DFT results

| formula | space group | system | theory | remark | result |
|---|---|---|---|---|---|
| MoW3 | Fm-3m, no. 225 | - | MS-B86bl | doubtful | electronic density of states near the Fermi level (within about 0.4 eV) 0.555 states/eV per atom |
| Zn2CdS2Se | P63mc, no. 186 | - | hybrid DFT (HSE06) | - | volume 22.8 Å^3/atom |
| Mo3Ta5 | C2/m, no. 12 | zirconium replacing tantalum (site 3 of 3), 1/15 substitution | PET-MAD-S 1.6 (machine-learned potential) | - | substitution energy 0.44 eV |
| MnRhCoZn | F-43m | neutral Co-on-Zn antisite, 32-atom cell | r2SCAN+rVV10 | - | electronic density of states near the Fermi level (within about 0.4 eV) 0.903 states/eV per atom; spin polarisation in the vicinity of the Fermi level -26.27 %; net spin magnetic moment per cell 44.65 μ_B; max. atomic spin moment ms 3.697 μ_B |
| Ru2LaBaGe2 | P4mm, no. 99 | neutral vacant germanium site (site 2 of 2), 24-atom supercell | hybrid DFT (HSE06) | - | electronic density of states near the Fermi level (within about 0.4 eV) 0.519 states/eV per atom |
| AlPt4Sr2Si3 | C222, no. 21 | - | DFT (r2SCAN) | - | electronic density of states near the Fermi level (within about 0.4 eV) 0.504 states/eV per atom |
| NiRuY2(110) surface | Fm-3m, no. 225 | 4.7 Å thick layer | DFT (PBEsol) | - | electronic density of states near the Fermi level (within about 0.2 eV) 0.874 states/eV per atom |
| MnNaO4 | P21/c, no. 14 | neutral vacant sodium site, 24-atom supercell | DFT (r2SCAN) | - | net spin magnetic moment per cell 1 μ_B; max. atomic spin moment ms 0.349 μ_B |
| Al7P2As5 | I-4m2 | - | DFT (PBEsol) | - | calculated maximum gap around the Fermi energy 1.318 eV; calculated energy gap between occupied and unoccupied states 1.318 eV |
| Ag4PdMg5(110) surface | P4/mmm, no. 123 | 9.2 Å thick layer | DFT (r2SCAN) | - | surface energy γ 1.01 J/m^2 |
| Na4Li4HfSnO8 | P-1 | - | hybrid DFT (HSE06) | - | calculated E_gap 4.23 eV |
| BaTlSb | P63mc | (10-10) surface, 16.7 Å film | PET-OMat-S (machine-learned potential) | - | surface energy γ 0.54 J/m^2 |